First-principles data

According to PET-OMAD-S (machine-learned potential), HfZr2CN2 (space group Imm2) has a bulk elastic modulus of 235 GPa. At the PBEsol level, ordered Ga0.5Al0.5BAs2 (space group Amm2) shows a bulk elastic modulus of 96 GPa. At the PBEsol level, LaPdIrGe2 (space group I-4m2) shows a bulk elastic modulus of 122 GPa. According to PET-MAD-S 1.6+D3(BJ) (machine-learned potential), CsLiMgTe2 (space group I-4m2) has a bulk elastic modulus of 21 GPa.